Calculated properties

MnBi₂ [I4/mcm] by DFT (r2SCAN) -> net spin moment 0.0 μB per atom
Ta5B12 [R-3m], no spin by DFT (r2SCAN) -> volume per atom 9 A^3/atom
Ba2Ag2NiO2S2 [I4/mmm] by DFT (r2SCAN) -> highest magnetic moment on any atom 1.54 Bohr magnetons, spontaneous magnetization 0.00 T
LiMg4GaO6 [C2/m] by the Bethe-Salpeter equation (on r2SCAN's bands) -> Bethe-Salpeter binding energy Eb of the first singlet exciton 0.508 eV
Sc2PdTe [Fm-3m] by DFT (PBE) -> E_form -0.7 eV atom⁻¹
La₃Zn [Pm3̄m] by DFT (r2SCAN) -> net spin moment 0.0 μB per atom
WMoNi₂Ir₂ [Pmma] by DFT (r2SCAN) -> bulk modulus 311 GPa
AgMgAlF₆ [Imma] by DFT (r2SCAN) -> theoretical density 3.64 g/cm³, decomposition energy (negative if stable) 20 meV atom⁻¹, cohesive energy 4.74 eV atom⁻¹
Co2SiO4 [Pnma] by r2SCAN+U -> highest magnetic moment on any atom 2.62 Bohr magnetons, spontaneous magnetization 0.00 T, energy gain of the FM state over the most stable alternative spin configuration -11 meV per magnetic atom; vs measured: ordered moment 3.86 μB (olivine, single crystal, for Co, 2.5 K, Co1 site (0,0,0), total moment, single-crystal neutron diffraction)
Bi₄GeS₇ [P3̄m1] by r2SCAN+D4 -> E_form -0.4 eV atom⁻¹
CsHgI₃ [P2₁/c] by r2SCAN+rVV10 -> theoretical density 5.39 g/cm³, cohesive energy 2.11 eV atom⁻¹
Ta4CoSi [P4/mcc] by DFT (r2SCAN) -> theoretical density 14.22 g/cm³, decomposition energy (negative if stable) 25 meV atom⁻¹, cohesive energy 7.28 eV atom⁻¹, DOS(EF) 0.71 per eV per atom
La₂Pd₃Al₅ [Ibam] by DFT (r2SCAN) -> net spin moment 0.0 μB per atom
ScC₆ [R3̄m] by DFT (r2SCAN) -> elastic shear modulus 141 GPa, Young's modulus E 349 GPa
SrPdSi₃ [I4mm] by DFT (r2SCAN) -> contribution of silicon p states to the DOS at the Fermi energy 0.200 per eV per atom of any kind
ZnRe₂O₈ [P3̄m1] by optB86b-vdW -> volume per atom 16 A^3/atom
CsNdZnSe3 [Cmcm] by DFT (PBE) -> theoretical density 4.87 g/cm³
Tl2Ba2Ca2Cu3O10 [I4/mmm] by DFT (r2SCAN) -> highest magnetic moment on any atom 0.45 Bohr magnetons, spontaneous magnetization 0.00 T, spin polarization ratio at the Fermi energy (absolute value) 0.0 %, energy gain of the FM state over the most stable alternative spin configuration -27 meV per magnetic atom
MgMnN₂ [I4̄2d] by DFT (r2SCAN) -> net spin moment 0.0 μB per atom
Ra₃BaCo₄O₁₂ [Pmm2], species: O2, start: crystal by DFT (r2SCAN) -> energy required to liberate one O₂ molecule 4.21 eV per molecule, weight fraction released as O₂ in the first step 1.3 %
B2 FeCo [Pm-3m] by DFT (PBE) -> highest magnetic moment on any atom 2.81 Bohr magnetons, spontaneous magnetization 2.30 T, spin polarization ratio at the Fermi energy (absolute value) 58 %, energy gain of the FM state over the most stable alternative spin configuration 200 meV per magnetic atom; vs measured: ordered moment 2.9 μB (for Fe, ordered alloy, neutron diffraction and magnetometer), saturation magnetisation 2.433 T (wairauite)
RbMoS₂ [P1̄] by r2SCAN+rVV10 -> volume per atom 20 A^3/atom
Tl3MnFeS4 [P1] by DFT (r2SCAN) -> volume per atom 27 A^3/atom
Sr2SiP4 [I-42d] by DFT (r2SCAN) -> theoretical density 3.24 g/cm³, decomposition energy (negative if stable) -1 meV atom⁻¹, cohesive energy 4.02 eV atom⁻¹